compound  symmetry  observed  method  remark  formation energy [eV/atom]
SnCdRbKCl6  R3  -  r2SCAN+rVV10  -  -1.71
Al3In4P2Sb5  R3m  -  HSE06  -  -0.24
indium gallium aluminum phosphide (InGa4Al3P8)  R3m  -  r2SCAN  -  -0.57
cesium magnesium tin telluride (Cs2MgSnTe4)  I-42m  -  PET-OMat-S (machine-learned potential)  -  -0.78
Sc-Cu-In compound Sc2Cu3In2  R-3m  -  r2SCAN  -  -0.21
W-Mo compound W3Mo  Immm  -  HSE06  doubtful: it includes the strain energy of another functional's geometry  0.00
niobium hafnium carbide (NbHf5C6)  P-3m1  -  SG4  -  -0.97
niobium vanadium carbide (NbVC)  P2_1/m  -  GAM  -  -0.11
scandium indium gallium nitride (Sc3In3Ga2N8)  P2/m  -  PET-OMat-S+D3(BJ) (machine-learned potential)  -  -0.74
Cd-Sc-Ag compound CdSc3Ag2  P4/mmm  -  r2SCAN  -  -0.30
MgBiS2I  C2/m  -  r2SCAN  -  -0.99
Ga7As6Sb  R3m  -  r2SCAN+D3(BJ)-ATM  doubtful: it includes the strain energy of another functional's geometry  -0.39
Ir2CuZn  P4mm  -  HSE06  -  -0.06
MgTiF6  R-3  -  RPA@r2SCAN  doubtful: it includes the strain energy of another functional's geometry  -3.60
Pt-Au compound Pt4Au  R-3m  -  r2SCAN  -  0.02
tungsten vanadium carbide (WV2C2)  R-3m  -  HSE06  -  -0.33
ζ′-SnAu5  -  formation enthalpy = -34.8 kJ/mol, or -0.0601 eV/atom (ζ′, hcp)  r2SCAN  -  -0.01
tantalum hafnium vanadium nitride (TaHfVN3)  P-6  -  PBEsol  -  -1.27
ZnIn2  I4/mcm  -  WC  -  0.04
W-Zn-Al compound WZnAl2  I-4m2  -  optPBE-vdW  -  -0.08
Al2SiO  I-42d  -  revTPSS  doubtful: it includes the strain energy of another functional's geometry  -0.89
calcium metaplumbate (CaPbO3)  C2/m  -  PBEsol  -  -1.77
Pd3TeSe5  P3m1  -  rVV10  -  -0.26
SrBaAsBr  R3m  -  HSE06  -  -1.76